Formula & Symmetry & Functional & Result & experimental value \\
\hline
Rb$_{4}$P$_{2}$Se$_{9}$ & No. 15 & perturbation theory (r2SCAN) & electronic dielectric constant supplied to AMSET 4.6 & - \\
Pb$_{3}$O$_{4}$ & No. 55 & HSE & ΔH$_{f}$ -0.91 eV atom⁻¹ & Pb3O4 (tetragonal, P42/mbc): formation enthalpy -734.7 kJ/mol (298 K) \\
lithium aluminum diselenide (LiAlSe2) & I-42d, No. 122 & HSE & BTE-calculated κ$_{latt}$ in the direction of easiest heat flow at 300 K (DFT-HSE06) 14.43 W/(m K) & - \\
LaSbO$_{4}$ & No. 14 & r²SCAN & volume 13.8 Å³ per atom & - \\